First-principles data

According to rVV10, orthorhombic SiS (Cmc2₁, no. 36) (ε_[100] = +2.25%, uniaxial) (remark: doubtful: the gap is so narrow that the bands may be crossed or inverted) has a calculated bandgap of 0.02 eV.
At the HSE06 hybrid DFT level, orthorhombic ordered CaNbSn₀.₅Ge₀.₅ (Cmcm, no. 63) (ε_[010] = +1%, uniaxial) shows a calculated bandgap of 0.00 eV.
At the rVV10 level, C2As2F12N2Te4 (P21/c) (at 1 GPa) (remark: doubtful) shows a harmonic mean of the directional hole effective masses of 2.613 m_e.
At the HSE06 hybrid DFT level, In2BiTe (P4/mmm) shows a calculated bandgap of 0.00 eV.
According to DFT (PBEsol), orthorhombic ordered MnAl₀.₅Ga₀.₅Ge (Imma, no. 74) (AFM stacking of FM (110) layers) has an average volume per atom of 14.7 A^3/atom.
At the rev-vdW-DF2 level, trigonal ordered WS₀.₅Se₁.₂₅Te₀.₂₅ (P3m1, no. 156) shows a ρ_calc of 8.941 g/cm^3, a nearest-neighbor distance averaged over all atoms of 2.532 angstrom, an a-axis length of 3.295 angstrom and a W-site bond length averaged over the 6 nearest neighbours of 2.540 angstrom.
According to PET-MAD-S 1.6 (machine-learned potential), orthorhombic Sc₂CuAgTe₄ (scandium copper silver telluride) (Ima2, no. 46) has a ΔHf of -0.93 eV atom⁻¹.
According to DFT (PBEsol), rhombohedral AlB₄NP₄ (R3m, no. 160) has a ΔHf of -0.15 eV atom⁻¹.
At the r2SCAN+D3(BJ) level, monoclinic C₂H₆Zn (P2₁/c, no. 14) (remark: doubtful) shows a harmonic mean of the directional hole effective masses of 2.455 m_e.
According to DFT (PBEsol), rhombohedral RuMoN₂ (ruthenium molybdenum nitride) (R3̄m, no. 166) has a mean density of states in a window of roughly ±0.2 eV centred on EF of 0.671 states/eV per atom and an average Fermi velocity of 4.871 10⁵ m/s.
According to HSEsol, Sn2SeTe (Pmn21) has a calculated lowest direct bandgap of 1.093 eV.
According to DFT (PBEsol), tetragonal Sc-Hf-Tl-In compound Sc₄Hf₂TlIn (P4/mmm, no. 123) (+0.75% biaxial strain parallel to (001)) has a calculated bandgap of 0.00 eV.
At the HSE06 hybrid DFT level, monoclinic HfZr₂Pt₂NiAl₃ (Cm, no. 8) (remark: doubtful: it includes the strain energy of another functional's geometry) shows a ΔE relative to the Amm2 configuration of -13.37 meV/atom.
According to HSE06 hybrid DFT, hexagonal Cr₄AlN₃ (chromium aluminum nitride) (P6₃/mmc, no. 194) (using the Ti₄AlN₃ cell parameters) has a calculated bandgap of 0.00 eV.
At the HSE06+D3 level, orthorhombic C₄H₆N₂S₂Sn (Pmmn, no. 59) (under 3 GPa) shows a calculated lowest direct bandgap of 4.811 eV.
According to r2SCAN+SOC, orthorhombic Sr-Ga-Bi compound Sr₂Ga₂Bi (Cmmm, no. 65) has an average volume per atom of 29.5 A^3/atom.